formula & symmetry & system & functional & remark & mean atomic volume [Å3/atom] \\
\hline
NbTa4Mo & C2/m & - & DFT-r2SCAN & - & 17.6 \\
SrAu4Sb4 & I4/m & - & DFT-PBEsol & doubtful: the cell's symmetry or starting geometry may have kept it from a lower structure & 27.0 \\
rhombohedral Fe3Mn & R-3m, #166 & -1.2% [0001] uniaxial strain & PET-OMat-S (machine-learned potential) & - & 11.1 \\
hexagonal GaNb4C2P & P-6m2, #187 & at 3 GPa & PET-OMat-S (machine-learned potential) & - & 14.1 \\